DFT results

A Zn atom (bonded to 5 O; 2.46 Å from the defect) at interstitial H (charge -1; as a hydroxyl; nearest metals Zn at 2.5 Å, Ga at 2.5 Å, In at 2.7 Å, Ga at 2.8 Å and Ga at 2.8 Å) in amorphous InGaZnO_x (In/Ga/Zn molar ratio 2/2/1) was studied in HSE06 on r2SCAN geometries (remark: such values missed their lab check; a learned potential made the glass; metals trap two of the electrons, and in HSE06 such forms are almost never as stable as charge +1), where its C_Q (e²qQ/h) of ⁶⁷Zn equals 15.4 MHz.